Calculations on tetragonal ordered GaSb$_{0.5}$P$_{0.5}$ (P$\bar{4}$m2, No. 115) with DFT-PBE yield a ΔE$_{mix}$ vs. F$\bar{4}$3m GaP and F$\bar{4}$3m GaSb of 74.67 meV per atom.